{"compound": "tetragonal SrMg2Ag4", "space_group": "#139", "method": "r2SCAN meta-GGA", "a-axis length [Å]": 7.226, "unit-cell parameter c [Å]": 5.702, "crystal density [g/cm³]": 6.332, "mean nearest-neighbour (NN) spacing [Å]": 2.859, "average nearest-neighbor distance around Sr (CN = 20) [Å]": 3.568}
{"compound": "RbBrF6", "space_group": "R-3m", "method": "HSE06 hybrid DFT", "a-axis length [Å]": 7.867, "unit-cell parameter c [Å]": 7.762, "crystal density [g/cm³]": 3.345, "mean nearest-neighbour (NN) spacing [Å]": 2.010, "average nearest-neighbor distance around Rb (CN = 12) [Å]": 3.103}
{"compound": "tetragonal ZrSiO4", "space_group": "#141", "system": "point defect C_{Si}, 25% C", "method": "HSE06 hybrid DFT", "a-axis length [Å]": 6.587, "unit-cell parameter c [Å]": 5.826, "average distance from the dopant site to its 4 nearest neighbors [Å]": 1.410, "ΔV_atom/V_atom [%]": -3.316}
{"compound": "rhombohedral CsCdN3O6", "space_group": "#146", "system": "point defect S_{N}, 8.33% S", "method": "HSE06 hybrid DFT", "a-axis length [Å]": 7.877, "unit-cell parameter c [Å]": 9.526, "average distance from the dopant site to its 2 nearest neighbors [Å]": 1.495, "ΔV_atom/V_atom [%]": 2.313}